Crystal & Space group & Theory & Average volume per atom [Å3/atom] \\
\hline
Zn3TeS2 & Cmc21 & HSE06 hybrid DFT & 22.6 \\